DFT (PBEsol) gives Zr6ZnSb2 (P-62m) a bulk modulus of 120 GPa.

PET-OMAD-S (machine-learned potential) predicts that La₂Ir₂Al₃ (C2/m, No. 12) has a bulk modulus of 100 GPa.

DFT (PBEsol) predicts that AgCuNiSn (R-3m) has a bulk modulus of 139 GPa.

DFT (PBEsol) predicts that SrPb₂SnO (P4/mmm, No. 123) has a bulk modulus of 57 GPa.

HSE06 hybrid DFT predicts that Lu₄C₃ (I-43d, No. 220) has a bulk modulus of 98 GPa.

HSE06 hybrid DFT predicts that MgPbP₂ (I-42d, No. 122) has a bulk modulus of 56 GPa.

HSE06 hybrid DFT gives Y2Sc4InGaC2 (I4/mmm) (remark: doubtful: differences from other cells or methods may come from unequal k-meshes, smearings or other settings) a bulk modulus of 98 GPa.

MACE-MPA-0 (machine-learned potential) predicts that Mn₄ZnN₃ (P6₃/mmc, No. 194) has a bulk modulus of 124 GPa.

DFT (PBEsol) gives Sr2In3GaO8 (R-3m) a bulk modulus of 127 GPa.

MACE-MPA-0 (machine-learned potential) gives V₄CuAgGa₂ (Pm, No. 6) a bulk modulus of 121 GPa.

MACE-MPA-0 (machine-learned potential) gives Zr₂Al (Cmcm, No. 63) a bulk modulus of 106 GPa.

PET-OMat-S (machine-learned potential) predicts that CoPt₆Ni₅ (Cmmm, No. 65) has a bulk modulus of 206 GPa.